Task: estimate the rev-vdW-DF2 result for Zn in place of one Al atom 4.9 Å below the Al/Sc-terminated Al3Sc(111) surface.
Answer: vertical offset of Zn above the highest atoms of the clean substrate -4.92 Å, off-site relaxation distance of zinc 0.01 Å, d_min(Zn–Al) 2.87 Å, d_min(Zn–Sc) 2.88 Å, net charge on zinc (Bader partitioning) -0.74 e and largest shift in a host atom's position 0.02 Å

Q: What does rev-vdW-DF2 give for Zn in place of one Mo atom 0.7 Å below the stepped Mo(321) surface?
A: The vertical offset of Zn above the highest atoms of the clean substrate is -0.50 Å, the off-site relaxation distance of zinc is 0.26 Å, the d_min(Zn–Mo) is 2.74 Å, the net charge on zinc (Bader partitioning) is -0.14 e and the largest shift in a host atom's position is 0.09 Å.